We ran r2SCAN on HSE06 geometries on a missing Ga atom next to a Se substitutional on As in zinc-blende GaAs [F-43m] (charge -1, spin 1/2, about Cs symmetry, nucleus: As with 4 Ga at 2.45 to 2.49 Å, 4.17 Å from the atom with the most spin, mean of 2 alike) (remark: probably depends on the cell's size; the isotropic part lacks core polarization; in a test radical the isotropic part was over 25% off the all-electron value) and found that its ⁷⁵As isotropic hyperfine coupling constant a_iso is 24.4 MHz and its b(⁷⁵As) (anisotropic hf term, A∥ = a + 2b) is 16.3 MHz.